Calculated properties

TeS$_{7}$ in P2$_{1}$, carriers: holes | HSE06 with spin-orbit coupling where it matters, at 300 K | density-of-states mass of the holes in HSE06 2.59 mₑ
antifluorite Ca$_{2}$Si, carriers: holes | HSE06 with spin-orbit coupling where it matters, at 300 K | density-of-states mass of the holes in HSE06 23.95 mₑ
TlPb$_{2}$BiO$_{4}$ in Pmn2$_{1}$, carriers: holes | HSE06 with spin-orbit coupling where it matters, at 300 K | density-of-states mass of the holes in HSE06 5.60 mₑ